Calculated properties

revPBE run on CoPt2Si6 (space group I4/mmm, no. 139) finished: V/N = 15.3 Å³ per atom